Simulation summary

The reaction SiH2(g) + Cl* → SiH2Cl* (insertion in a surface bond) at a surface Ge atom on Cl-covered Ge(001)-2×1 (2.56 nm² cell) was studied in r2SCAN+rVV10 (remark: not checked against measurements; a barrierless path may exist; a lower path may exist; other bonds change too), where its activation barrier (from the start of the path) equals 1.20 eV and its reverse barrier equals 2.38 eV.

The reaction O-H* + O-NbF4* → (O)2NbF3* + HF (later ligand exchange; following O-H* + NbF5 → O-NbF4* + HF; the grafted Nb is bonded to one O and one OH of the surface) on amorphous SiO2 surface bearing 4.1 OH groups per nm² (lateral cell area of 1.45 nm²) was studied in RPBE//r2SCAN+rVV10 (remark: r2SCAN+rVV10 missed its lab check on barriers; a lower path may exist; one patch of a glass that a learned potential made; the saddle may be that of another motion), where its activation barrier equals 1.03 eV, its reverse barrier (from the adsorbed products) equals 0.04 eV and its overall barrier (largest rise from any state to a later one, desorption included) equals 1.03 eV.

The etch step (*N)2SiF2 + CF4(g) → (*N)SiF3 + *N(CF3) (CF4 breaking the Si-N back bond; once the site has reacted with 1 HF; the site also has a dative bond to *NH2) on β-Si3N4(0001) with F and NH coverages of 6.0 and 6.0 nm⁻² (1.50 nm² slab model) was studied in r2SCAN+rVV10 (remark: this method missed its lab check on barriers), where its activation barrier (from the adsorbed state) equals 3.19 eV, its transition-state energy (relative to the separated reactants) equals 2.94 eV, its reverse barrier equals 2.89 eV and its overall barrier (largest rise from any state to a later one) equals 3.19 eV.

The etch step (*Si)SiCl3 → *SiCl + SiCl2(g) (SiCl2 leaving; once the site has reacted with 2 HCl) on Si0.5Ge0.5(100)-(2×1), with one Cl on each dimer atom (at the Si that starts bonded to Cl at 2.04, Cl at 2.04, Cl at 2.04 and Si at 2.38 Å, whose 2.04 Å bond breaks, whose 2.38 Å bond breaks, 1.22 nm² cell) was studied in HSE06-D3(BJ)//r2SCAN+rVV10 with a ωB97M-V cluster correction (remark: r2SCAN+rVV10 missed its lab check on barriers; includes the strain of a crowded layer; one random arrangement of the alloy), where its activation barrier equals 1.72 eV.

The reaction SiH3* + H* → SiH2* + H2(g) (elimination from an adsorbed fragment; the group's H leaves with the other site's H) at the two atoms of one dimer (Si-SiH3 and Si-H) on otherwise H-covered 3C-SiC(001)-2×1 (lateral cell area of 1.52 nm²) was studied in RPBE//r2SCAN+rVV10 (remark: not checked against measurements), where its activation barrier equals 2.69 eV.